Simulation summary

| formula | symmetry | method | V/N [Å3/atom] |
|---|---|---|---|
| CuBa2As2 | C2/m | r2SCAN+rVV10 | 27.8 |